AlFeIrMn in R3m, zinc atom occupying an iron lattice site (Zn<sub>Fe</sub>), 1 in 8 by DFT (PBEsol) (remark: doubtful) → substitution energy 0.43 eV
alpha-ditantalum carbide in P-3m1, tin atom occupying a tantalum lattice site (Sn<sub>Ta</sub>), 1 in 18 by hybrid DFT (HSE06) → substitution energy 3.80 eV
RhBO3 in R-3c, Pb substituting for Rh, 1 in 8 by hybrid DFT (HSE06) (remark: doubtful: it includes the strain energy of another functional's geometry) → substitution energy 2.28 eV
S<sub>6</sub>Ta<sub>3</sub>Te<sub>2</sub>W in P1, phosphorus atom occupying a sulfur lattice site (P<sub>S</sub>) (next to 2 Ta and 1 W), 1 in 24 by r2SCAN+D3(BJ) (remark: doubtful: it includes the strain energy of another functional's geometry) → substitution energy 2.17 eV
CaLa<sub>3</sub>Se<sub>4</sub> in Cmmm, phosphorus atom occupying a selenium lattice site (P<sub>Se</sub>) (next to 2 Ca and 4 La), 1 in 16 by DFT (PBEsol) → substitution energy 0.69 eV
Al<sub>4</sub>Pd<sub>5</sub>Sc in P4/mmm, lutetium atom occupying a scandium lattice site (Lu<sub>Sc</sub>), 1 in 4 by MACE-MPA-0 (machine-learned potential) → substitution energy -0.05 eV
AlBNP in Pmc21, Ga substituting for B, 1 in 8 by hybrid DFT (HSE06) (remark: doubtful: it includes the strain energy of another functional's geometry) → substitution energy 0.30 eV
Hf6CN in P-31c, Pb substituting for Hf, 1 in 24 by optB88-vdW (remark: doubtful: it includes the strain energy of another functional's geometry) → substitution energy 2.19 eV